DFT results

Q: What does PBEsol give for the (110) surface of ordered Ta₀.₅Nb₀.₅C (P4/mmm) (film thickness 6.7 Å) (remark: doubtful)?
A: The density of states within about 0.2 eV of the Fermi level is 0.410 states/eV per atom.

Task: estimate the HSE06 result for Br-site Te in a sheet of aurous bromide (AuBr) (x_Te = 5.56%) (remark: doubtful: the cells may differ in a second way, such as a distortion that only some of them made, so their differences needn't come from the stated change).
Answer: ionization potential 5.86 eV